Computed values

clean Mo(110), gain peak (mostly the symmetric C-H stretch of CH3 bonded to C) in the infrared difference spectrum (after less before, reacting groups only, field normal to the surface, 20 cm-1 line width) of the step SiH3(NiPr2) → SiH3* + NiPr2*, lateral cell size 1.1 nm² / r2SCAN+rVV10 (remark: such values missed their lab check in r2SCAN+rVV10; the product may have lower forms) / band position (harmonic approximation) 3020 cm⁻¹
α-cristobalite SiO<sub>2</sub>(101) surface with 4.9 single silanol groups per nm², band of the O-H stretch of weakly hydrogen-bonded OH bonded to Si (the higher in wavenumber of 2 such; one mode per cell) at the reacting site before the step In-O-H* + HfCl4 → In-O-HfCl3* + HCl (earlier: InMe3 binds at O-H and loses Me as CH4, then H2O replaces the grafted group's Me with OH, releasing CH4 (twice)), lateral cell size 1.6 nm² / r2SCAN+rVV10 (remark: not checked against measurements) / infrared band strength per cell for out-of-plane polarisation 3.1 km/mol
reaction Co(Me-amd)2(g) + 7/4 SiH(CH3)3(g) → Co(s) + 7/4 Si(CH3)3(N(C(CH3)(NCH3))(CH3))(g) + 1/4 N2(g) + CH4(g), Me-amd: N,N'-dimethylacetamidinate / RPBE//rev-vdW-DF2 (remark: this method missed its lab check, putting depositions too far uphill) / ZPE-uncorrected reaction energy (electronic energies only) -2.35 eV / Gibbs free energy of reaction at 200 °C and 1 bar partial pressure of each gas -2.23 eV / Gibbs free energy of reaction at 300 °C and 1 bar partial pressure of each gas -2.23 eV / Gibbs free energy of reaction at 400 °C and 1 bar partial pressure of each gas -2.23 eV
amorphous-phase La<sub>2</sub>O<sub>3</sub>, reaction La-O + H2 → La-H + H-O of one molecule with one La-O bond, breaking one 2.39 Å bond picked so that both TS and product lie low in energy, where the target La has 6 bonds to O and the outgoing O has 3 to La, the breaking one meeting the others at 105° and 106° / r2SCAN+rVV10 (remark: this method missed its lab check on reaction energies; a learned potential made the glass; other bonds change too; the search is unsure in glasses with a metal; the attacked bond doesn't fully break) / energy of reaction from the separated gas molecule and glass, negative when energetically favored -0.83 eV
Mo transport along the Σ9 (221) symmetric [1-10]-tilt grain boundary in face-centered cubic Rh / RPBE (remark: the same calculation in r2SCAN missed its lab check) / energy of substitutional Mo relative to the lowest-energy Mo configuration there 0.00 eV / energy of the Mo–vacancy pair on the Rh lattice sites above the Mo ground-state configuration there 1.33 eV / energy penalty for Mo as an interstitial or interstitialcy relative to its most stable state there 1.90 eV
hydroxylated (-111) surface of monoclinic HfO<sub>2</sub> with 2.3 terminal and 2.3 bridging OH groups per nm², surface Hf atom (bonded to 6 O, and to N of the adsorbate; 1.8 Å below the adsorbate-free surface's top heavy atom; one of 2 alike) beside the adsorbed product of the step O-H* + ZrCp(NMe2)3 → O-Zr(C5H5)(NMe2)2* + HNMe2, 0.76 nm⁻² coverage / r2SCAN+rVV10 (remark: the product may have lower forms) / shortest Hf–O bond length 2.10 Å / longest Hf-O bond distance 2.27 Å / substrate–adsorbate bond distance d(Hf–N) 2.36 Å
tin-doped Hf<sub>0.5</sub>Zr<sub>0.5</sub>O<sub>2</sub> in the polar Pca2_1 phase, Sn on 6.25% of cation sites, biaxially strained (0%) (111) film, single Hf<sub>15</sub>Zr<sub>15</sub>Sn<sub>2</sub>O<sub>64</sub> SQS, coherent polarization reversal, O-crossing path through Pbcm (cation planes traversed) / r2SCAN+rVV10 (remark: not checked against measurements) / ferroelectric switching barrier 151.4 meV per formula unit / energy of the polarization-reversed state with respect to the starting state, for a fixed dopant arrangement 0.6 meV per formula unit / spontaneous polarization P<sub>s</sub> (half the switched charge along c) 69.0 μC/cm² / P<sub>s</sub> (⊥ film plane) 40.2 μC/cm²
gaseous VCpF, name: (cyclopentadienyl)fluorovanadium / CCSD(T)//ωB97X-D3(BJ) (remark: not checked against measurements) / IP_vert 7.47 eV / adiabatic ionization energy (AIE) 7.29 eV